Simulation summary

formula  symmetry  theory  remark  energy of mixing from Sr2TiSnO6 and Ba2TiSnO6 in the I4/m structure [meV/atom]
BaSrTiSnO6  I-4  DFT-PBE  doubtful: it includes the strain energy of another functional's geometry  9.512